Q: What does PBE+U give for Li4Mn2O5 (Fddd)?
A: The cell volume per atom is 10 Å3/atom.